- aqueous-phase [Rh(C$_{3}$H$_{4}$N$_{2}$)(H$_{2}$O)$_{5}$]3+, octahedral, singlet, ligand bound by 1 ring N, protonated at ring N; ligand, in any protonation state: pyrazole: B3LYP-D4/C-PCM with no outer waters highest vibrational wavenumber in the harmonic approximation 3773 cm^-1
- aqueous [Mo(C2O4)(OH)2(H2O)2], distorted octahedral, triplet, ligand bound by 2 carboxyl O; ligand, in any protonation state: oxalate: B3LYP-D4/C-PCM with no outer waters highest vibrational wavenumber in the harmonic approximation 3815 cm^-1
- aqueous [TaO(C$_{5}$H$_{7}$O$_{2}$)$_{2}$(OH)] complex, distorted octahedral, singlet, ligand bound by 4 carbonyl O; ligand, in any protonation state: acetylacetonate: B3LYP-D4/C-PCM with no outer waters highest vibrational wavenumber in the harmonic approximation 3798 cm^-1
- aqueous [Ce(C5H8NO2)(H2O)7]²⁺, tricapped trigonal prismatic, doublet, ligand bound by 1 amine N and 1 carboxyl O; ligand, in any protonation state: L-prolinate: B3LYP-D4/C-PCM with no outer waters highest vibrational wavenumber in the harmonic approximation 3844 cm^-1
- Rh(NH$_{3}$)(OH)(H$_{2}$O)$_{4}$²⁺ (aq), geometry: octahedral, multiplicity: 1: B3LYP-D4/C-PCM with no outer waters highest vibrational wavenumber in the harmonic approximation 3795 cm^-1
- V(C$_{5}$H$_{7}$O$_{2}$)(H$_{2}$O)$_{4}$²⁺ (aq), octahedral, triplet, ligand bound by 2 carbonyl O; ligand, in any protonation state: acetylacetonate: B3LYP-D4/C-PCM with no outer waters highest vibrational wavenumber in the harmonic approximation 3811 cm^-1
- aqueous-phase [Ce(C$_{2}$HO$_{4}$)(H$_{2}$O)$_{8}$]3+, capped square antiprismatic, singlet, ligand bound by 1 carboxyl O, protonated at carboxyl O; ligand, in any protonation state: oxalate: B3LYP-D4/C-PCM with no outer waters highest vibrational wavenumber in the harmonic approximation 3821 cm^-1
- [As(C$_{4}$H$_{2}$O$_{6}$)(OH)$_{3}$]²⁻(aq), octahedral, singlet, ligand bound by 2 alcohol O and 1 carboxyl O; ligand, in any protonation state: L-tartrate: B3LYP-D4/C-PCM with no outer waters highest vibrational wavenumber in the harmonic approximation 3774 cm^-1